crystal  space group  case  theory  remark  E_vac − EF [eV]
La3P2 (lanthanum phosphide)  R-3m  (11-20)-oriented surface, 8.3 Å thick film  DFT-PBEsol  -  2.79
Cr-Cu-Al compound CrCuAl  P4/nmm  (101)-oriented surface, 8.3 Å thick film  DFT-PBEsol  -  4.13
Co-Ni compound Co4Ni  Immm  (001)-oriented surface, 6.1 Å thick film  DFT-HSE06  -  3.93
ordered GeS0.25Se0.5Te0.25  -  P-on-Se substitution (site 1 of 2) in a sheet, substituted fraction x = 1/8  DFT-r2SCAN  doubtful: it relaxed to a cell whose proportions differ from the given one's by over 8%  4.84
Ru-Cu-Al compound Ru4CuAl5  P4/mmm  (101)-oriented surface, 11.8 Å thick film  DFT-HSE06  -  3.70
Ta-W compound Ta5W  P4/mmm  (110)-oriented surface, 9.2 Å thick film  DFT-r2SCAN  -  4.85
Mn-Co-Ga compound MnCo2Ga8  Cmmm  (110)-oriented surface, 6.4 Å thick film  DFT-PBEsol  -  4.23
TaSnSe4  C2/m  sheet, 1 layer  DFT (LDA)  doubtful  5.54